1. β-Si3N4 (P63/m), P on Si's site next to interstitial H, charge -2: r²SCAN (remark: such values missed their lab check) initial-state N 1s core-level shift ΔEB with respect to the perfect crystal for the atom at 3.4 Å from the defect centre -0.90 eV, initial-state N 1s core-level shift ΔEB with respect to the perfect crystal for the atom at 3.7 Å from the defect centre -1.00 eV, initial-state N 1s core-level shift ΔEB with respect to the perfect crystal for the atom at 4.0 Å from the defect centre -1.14 eV